Calculated properties

Crystal; Symmetry; Functional; Result
Zr4CrZn3; P4/mmm; DFT-r2SCAN; "electric field gradient Vzz at Cr 0.66 ×10²¹ V/m²; ηQ(Cr) 0.00; magnitude of CQ(Cr) 2.39 MHz; highest Cr NQR frequency 1.20 MHz"
FeZr2Sc; Pnma, No. 62; DFT-r2SCAN; "electric field gradient Vzz at Sc -1.91 ×10²¹ V/m²; ηQ(Sc) 0.14; magnitude of CQ(Sc) 10.2 MHz; highest Sc NQR frequency 2.17 MHz; electric field gradient Vzz at Zr -6.67 ×10²¹ V/m²; ηQ(Zr) 0.58"
Mg3NiPd2; P4/mmm; DFT-r2SCAN; "electric field gradient Vzz at Ni -1.12 ×10²¹ V/m²; ηQ(Ni) 0.00; magnitude of CQ(Ni) 4.37 MHz; highest Ni NQR frequency 2.19 MHz; electric field gradient Vzz at Pd 1.56 ×10²¹ V/m²; ηQ(Pd) 0.00"
Sc6As5S; C2/m, No. 12; DFT-r2SCAN; "electric field gradient Vzz at S 0.05 ×10²¹ V/m²; ηQ(S) 0.82; magnitude of CQ(S) 0.088 MHz; highest S NQR frequency 0.049 MHz"
AuRb2HCl6; I4/mmm, No. 139; r²SCAN+rVV10; "electric field gradient Vzz at Rb 0.31 ×10²¹ V/m²; ηQ(Rb) 0.00; magnitude of CQ(Rb) 0.995 MHz; highest Rb NQR frequency 0.498 MHz; electric field gradient Vzz at H 0.46 ×10²¹ V/m²; ηQ(H) 0.00"
Y3Mg3IrCuZn; P-6; DFT-r2SCAN; "electric field gradient Vzz at Y 4.48 ×10²¹ V/m²; ηQ(Y) 0.39; electric field gradient Vzz at Mg -0.39 ×10²¹ V/m²; ηQ(Mg) 0.57; magnitude of CQ(Mg) 1.87 MHz; highest Mg NQR frequency 0.532 MHz"
RuReTa3; P4/mmm, No. 123; DFT-r2SCAN; "electric field gradient Vzz at Re -3.01 ×10²¹ V/m²; ηQ(Re) 0.00; magnitude of CQ(Re) 141 MHz; highest Re NQR frequency 42.3 MHz; electric field gradient Vzz at Ru -4.11 ×10²¹ V/m²; ηQ(Ru) 0.00"
Zn3La3Ge2; Cmcm, No. 63; DFT-r2SCAN; "electric field gradient Vzz at Ge 4.88 ×10²¹ V/m²; ηQ(Ge) 0.96; magnitude of CQ(Ge) 23.1 MHz; highest Ge NQR frequency 3.55 MHz"
PuCoTlS3; P21/m, No. 11; DFT-r2SCAN; "electric field gradient Vzz at Tl -4.23 ×10²¹ V/m²; ηQ(Tl) 0.80; electric field gradient Vzz at Co -5.60 ×10²¹ V/m²; ηQ(Co) 0.65; magnitude of CQ(Co) 56.9 MHz; highest Co NQR frequency 11.7 MHz"
KTeOF3; P21, No. 4; DFT-r2SCAN; "electric field gradient Vzz at O 11.3 ×10²¹ V/m²; ηQ(O) 0.30; magnitude of CQ(O) 6.97 MHz; highest O NQR frequency 2.06 MHz"
Ba8Bi5At; I-4; r²SCAN+rVV10; "electric field gradient Vzz at At 5.67 ×10²¹ V/m²; ηQ(At) 0.00"
MgRhAs; P4/nmm; DFT-r2SCAN; "electric field gradient Vzz at Mg -1.28 ×10²¹ V/m²; ηQ(Mg) 0.00; magnitude of CQ(Mg) 6.16 MHz; highest Mg NQR frequency 1.85 MHz; electric field gradient Vzz at Rh -0.44 ×10²¹ V/m²; ηQ(Rh) 0.00"
Al9Y2Sr; R-3m, No. 166; DFT-r2SCAN; "electric field gradient Vzz at Sr 0.39 ×10²¹ V/m²; ηQ(Sr) 0.00; magnitude of CQ(Sr) 2.86 MHz; highest Sr NQR frequency 0.477 MHz; electric field gradient Vzz at Y 2.44 ×10²¹ V/m²; ηQ(Y) 0.00"
AgPt2O6; P-31m; DFT-r2SCAN; "electric field gradient Vzz at Ag 2.73 ×10²¹ V/m²; ηQ(Ag) 0.00; electric field gradient Vzz at O -12.2 ×10²¹ V/m²; ηQ(O) 0.02; magnitude of CQ(O) 7.55 MHz; highest O NQR frequency 2.26 MHz"
Ga6Ca2Sr; P6/mmm, No. 191; DFT-r2SCAN; "electric field gradient Vzz at Sr -0.63 ×10²¹ V/m²; ηQ(Sr) 0.00; magnitude of CQ(Sr) 4.68 MHz; highest Sr NQR frequency 0.780 MHz; electric field gradient Vzz at Ca -0.01 ×10²¹ V/m²; electric field gradient Vzz at Ga 4.74 ×10²¹ V/m²"
BeLuKTe3; Cmcm, No. 63; r²SCAN+rVV10; "electric field gradient Vzz at K 0.27 ×10²¹ V/m²; ηQ(K) 0.16; magnitude of CQ(K) 0.399 MHz; highest K NQR frequency 0.200 MHz; electric field gradient Vzz at Lu 8.45 ×10²¹ V/m²; ηQ(Lu) 0.39"